Calculated properties

[r2SCAN meta-GGA] alpha-quartz O2Si, As substitutional on Si (AsSi), μ_tot(q = +1) = 0 μB, μ_tot(q = 0) = 1 μB (remark: one charge is never the lowest (negative U); such energies were too low in their lab check): vertical luminescence energy for conduction-band electron capture, initial defect charge +1 = 0.89 eV, vertical optical transition energy for electron ionization at q = 0 = 5.83 eV, vertical emission energy for radiative hole capture at charge state 0 = 0.78 eV, E_opt (vertical), hole photoionization to the valence band from charge +1 = 5.72 eV
[DD-r2SCAN] 4H-CSi (P6_3mc), Ti interstitial (Ti(i)), μ_tot(q = +4) = 0 μB, μ_tot(q = +3) = 1 μB (remark: an unsure charge correction; such values missed their lab check): vertical luminescence energy for conduction-band electron capture, initial defect charge +4 = 2.75 eV, E_opt (vertical), hole photoionization to the valence band from charge +4 = 0.75 eV
[HISS] monoclinic HfO2 (P2_1/c), P substitutional on O (PO), oxygen site having 4 hafnium neighbours, mean distance 2.20 Å, excess of spin-up over spin-down worth 0 μB at charge +5 and 1 μB at charge +4, charge +5 relaxed to a metastable form (remark: it has rearranged away from the named sites; one charge is never the lowest (negative U); an unsure charge correction; the host also self-traps holes; such values missed their lab check): vertical emission energy for radiative hole capture at charge state +4 = 0.39 eV, E_opt (vertical), hole photoionization to the valence band from charge +5 = 5.32 eV
[DD-r2SCAN] GaN, Pd substitutional on Ga (PdGa), μ_tot(q = 0) = 3 μB, μ_tot(q = -1) = 2 μB (remark: such values missed their lab check): vertical luminescence energy for conduction-band electron capture, initial defect charge 0 = 0.94 eV, vertical optical transition energy for electron ionization at q = -1 = 1.91 eV, vertical emission energy for radiative hole capture at charge state -1 = 1.78 eV, E_opt (vertical), hole photoionization to the valence band from charge 0 = 2.75 eV
[r2SCAN meta-GGA] beta-N4Si3, Pt interstitial (Pt(i)), μ_tot(q = +2) = 0 μB, μ_tot(q = +1) = 1 μB (remark: the spin is unsure; a lower electronic state was found; such energies were too low in their lab check): vertical luminescence energy for conduction-band electron capture, initial defect charge +2 = 3.68 eV, E_opt (vertical), hole photoionization to the valence band from charge +2 = 1.30 eV
[DD-r2SCAN] bixbyite In2O3, In vacancy defect (VIn), indium site having 6 oxygen neighbours, mean distance 2.18 Å, excess of spin-up over spin-down worth 1 μB at charge -2 and 0 μB at charge -3, charge -2 relaxed to a metastable form (remark: one charge is never the lowest (negative U); the host also self-traps holes; such values missed their lab check): vertical emission energy for radiative hole capture at charge state -3 = 1.21 eV
[HSE06 hybrid DFT] zincblende Si0.5Ge0.5, Nb substitutional on Si (NbSi), ordered alloy, total magnetic moment 1 μB for q = 0 and 2 μB for q = -1 (remark: such energies were too low in their lab check): vertical luminescence energy for conduction-band electron capture, initial defect charge 0 = 0.61 eV, vertical optical transition energy for electron ionization at q = -1 = 0.67 eV, vertical emission energy for radiative hole capture at charge state -1 = 0.42 eV, E_opt (vertical), hole photoionization to the valence band from charge 0 = 0.48 eV
[DD-r2SCAN] AlN, Si substitutional on N (SiN), μ_tot(q = +2) = 3 μB, μ_tot(q = +1) = 2 μB (remark: the spin is unsure; such values missed their lab check): vertical luminescence energy for conduction-band electron capture, initial defect charge +2 = 3.72 eV, vertical optical transition energy for electron ionization at q = +1 = 5.26 eV, vertical emission energy for radiative hole capture at charge state +1 = 1.39 eV, E_opt (vertical), hole photoionization to the valence band from charge +2 = 2.92 eV
[HISS] β-Ga2O3, vacancy–H defect pair (Vac(O)–H(i)), oxygen site having 4 gallium neighbours, mean distance 2.01 Å, excess of spin-up over spin-down worth 0 μB at charge +3 and 1 μB at charge +2, charge +2 relaxed to a metastable form (remark: one charge is never the lowest (negative U); the pair isn't bound at some charges; the host also self-traps holes; such values missed their lab check): vertical emission energy for radiative hole capture at charge state +2 = 3.07 eV
[DD-r2SCAN] monoclinic O2Zr, W substitutional on Zr (WZr), μ_tot(q = +1) = 1 μB, μ_tot(q = 0) = 2 μB (remark: the host also self-traps holes; such values missed their lab check): vertical emission energy for radiative hole capture at charge state 0 = 2.80 eV, E_opt (vertical), hole photoionization to the valence band from charge +1 = 4.80 eV
[HSE06 hybrid DFT] N2OSi2 (Cmc2_1), Si vacancy defect (VSi), net magnetization 0 μB (q = 0), 1 μB (q = -1), metastable geometry for q = -1 (remark: one charge is never the lowest (negative U); such energies were too low in their lab check): vertical luminescence energy for conduction-band electron capture, initial defect charge 0 = 2.23 eV, vertical optical transition energy for electron ionization at q = -1 = 4.54 eV, vertical emission energy for radiative hole capture at charge state -1 = 2.06 eV, E_opt (vertical), hole photoionization to the valence band from charge 0 = 4.36 eV
[DD-r2SCAN] Si, Ga–Pt defect pair (GaSi–PtSi), μ_tot(q = 0) = 1 μB, μ_tot(q = -1) = 0 μB (remark: the spin is unsure; such values missed their lab check): vertical luminescence energy for conduction-band electron capture, initial defect charge 0 = 0.21 eV, vertical optical transition energy for electron ionization at q = -1 = 0.54 eV, vertical emission energy for radiative hole capture at charge state -1 = 0.61 eV, E_opt (vertical), hole photoionization to the valence band from charge 0 = 0.94 eV